According to TM, a Sn dopant on a Mg site (12-fold site) in BaMg6Al2 (space group No. 123) (1 in every 48 substituted) has a density of states within about 0.4 eV of the Fermi level of 0.440 states/eV per atom.
According to vdW-DF-cx, Ge substituting for Ga in LaAuGa2 (space group R-3m) (1 in 16) (remark: doubtful: it includes the strain energy of another functional's geometry) has a substitution energy of -0.1 eV.
According to DFT (r2SCAN), an Al dopant on a Ga site (12-fold site) in UIrGa5 (space group No. 123) (1 in every 20 substituted) has a substitution energy of 0.0 eV.
According to DFT (PBEsol), ε-iron monosilicide (space group No. 198) (remark: doubtful: the gap is so narrow that the bands may be crossed or inverted) has a calculated band gap of 0.1 eV. In experiments on it, the band gap is 0.06 eV (ε, B20).
According to rVV10, a neutral Sn-site vacancy (3-fold site) in tin sesquioxide (Sn2O3) (space group No. 12) (30-atom simulation cell) has a mean outward shift of the defect site's first shell of neighbours of 0.082 Å and a largest shift of a host atom of 0.242 Å.
According to N12, a Ga dopant on an Al site in cesium pentafluoroaluminate (Cs2AlF5) (space group No. 123) (1 in every 4 substituted) has a substitution energy of 3.4 eV.
According to MACE-MPA-0 (machine-learned potential), H2V2O5 (space group No. 12) has a volume of 10 Å³ per atom.
At the DFT (r2SCAN) level, a neutral N-site vacancy (next to 4 Ti and 2 Zr) in CrTi2ZrN4 (space group No. 123) (32-atom simulation cell) shows a density of states within about 0.4 eV of the Fermi level of 0.394 states/eV per atom, a spin polarisation near the Fermi level of 7.83 % and a largest spin moment on one atom of 2.744 μB.
According to DFT (PBEsol), a (111) film of CoPt3 (about 11 Å thick, with Fe for the outermost Co) has a magnetic moment of 0.8 μB per atom.
According to hybrid DFT (HSE06), V substituting for Nb in NbCrN (space group P4/nmm) (12.5% V) has a density of states within about 0.4 eV of the Fermi level of 0.296 states/eV per atom.
At the DFT (r2SCAN) level, Ag10AlCd (space group C2/m) shows a mean distance from Al to its 12 nearest neighbours of 2.871 Å and a mean distance from Cd to its 12 nearest neighbours of 2.934 Å.
At the mBEEF level, YAuSi (space group No. 62) shows a calculated band gap of 0.0 eV.